Simulation summary

Task: estimate the perturbation theory (r2SCAN) result for Mg<sub>3</sub>BN<sub>3</sub> in P6<sub>3</sub>cm, no. 185 (temperature: 900, bands: hse06, carriers: holes, doping: 19).
Answer: electronic permittivity, as AMSET was given it 3.8